Q: What does r2SCAN + spin-orbit coupling give for MnCr2Te4 [Fd-3m]?
A: The total spin magnetisation (μ₀M_spin) is 0.68 T.

Task: estimate the r2SCAN+rVV10 result for BaLaAgTe2Se [Cmcm].
Answer: energy above the hull (EAH) 0.0 meV/atom, cohesion energy 4.56 eV per atom, theoretical density 6.24 g/cm³ and spin-orbit-corrected formation energy per atom -1.667 eV per atom

Q: What does DFT (r2SCAN) give for PtGa2Al6 [Immm]?
A: The interband part of Im ε(ω) at a photon energy of 3 eV is 28 and the interband part of Im ε(ω) at a photon energy of 5 eV is 5.5.

Q: What does DFT (r2SCAN) give for Ba2YbCu4O8 [Cmmm]?
A: The Ba 5p orbital occupancy per atom is 5.9, the barium 5p band centre (filled states only, Fermi level at zero) is -11.36 eV, the Yb 5d orbital occupancy per atom is 1.2, the ytterbium 5d band centre (filled states only, Fermi level at zero) is -4.02 eV, the Yb 4f orbital occupancy per atom is 13.1 and the ytterbium 4f band centre (filled states only, Fermi level at zero) is -1.88 eV.

Q: What does DFT (r2SCAN) give for Fe2Ge3 [P-4c2]?
A: The effective mass of electrons in the (001) plane is 0.60 m0 and the electron effective mass along the c axis is 2.1 m0.

Q: What does hybrid DFT (HSE06) give for Mn2TiS4 [Cm]?
A: The calculated Eg is 0.5 eV.

Q: What does r2SCAN+rVV10 give for Ba3CeScS6 [R-3c]?
A: The average electron effective mass is 2.20 m0.

Q: What does r2SCAN+rVV10 give for SrZnAsI [R-3m]?
A: The average electron effective mass is 0.16 m0.

Q: What does DFT (r2SCAN) give for CaHf3Zr2N6 [C2/m]?
A: The Ca-3d N(EF) per eV per Ca atom is 0.086, the Hf-5d N(EF) per eV per Hf atom is 0.21, the Zr-4d N(EF) per eV per Zr atom is 0.54 and the N-2p N(EF) per eV per N atom is 0.065.

Q: What does r2SCAN+rVV10 give for La3GaSb [P21/m]?
A: The La 5d orbital occupancy per atom is 2.1, the lanthanum 5d band centre (filled states only, Fermi level at zero) is -1.45 eV, the La 4f orbital occupancy per atom is 0.1, the lanthanum 4f band centre (filled states only, Fermi level at zero) is -1.20 eV, the Ga 4s orbital occupancy per atom is 1.1 and the gallium 4s band centre (filled states only, Fermi level at zero) is -5.80 eV.

Q: What does r2SCAN+rVV10 give for Sr4AsNTe [Cmcm]?
A: The me* (DOS) is 0.38 m0, the effective density of states at the conduction band edge at 300 K is 5.9e+18 cm^-3, the E_CB2 − E_CB1 is 0.65 eV, the effective mass (holes) is 0.60 m0, the effective hole mass for density of states calculations is 0.92 m0 and the effective DOS Nv (T = 300 K) is 2.2e+19 cm^-3.

Task: estimate the r2SCAN+U shifted to the HSE06 gap result for RbMnF4 [P21/c].
Answer: refractive index at 589 nm for light polarized at 39° to a 1.57, index of refraction along b at a wavelength of 589 nm 1.57 and refractive index at 589 nm at 40° to the c axis 1.59